DFT results

compound, symmetry, method, lowest optical phonon at the zone centre (negative if imaginary) [cm⁻¹]
monoclinic CoHf2Si2, C2/m, SevenNet-0 (machine-learned potential), 70.98